First-principles data

* bare (111)-oriented iridium surface, surface Ir atom (bonded to 9 Ir, and to Mo of the adsorbate; 0.2 Å above the adsorbate-free surface's top heavy atom; one of 2 alike) beside the adsorbed product of the step MoCl4* → MoCl3* + Cl* (earlier: MoCl5 dissociates at its bond to Cl), at a coverage of 0.98/nm²: RPBE ΔSCF on r2SCAN+rVV10 geometries (remark: its lab check passed, but had no case like this; the product may have lower forms) Ir 4f7/2 core-level binding energy relative to E_F (calibrated against one experimental peak) 60.64 eV, XPS chemical shift of Ir 4f7/2 from the substrate component -0.16 eV